{"formula": "NiCu3", "sg": "R-3m", "case": "+1% biaxial strain in the (0001) plane", "xc": "DFT-LDA", "atomic volume [A^3/atom]": 10.7}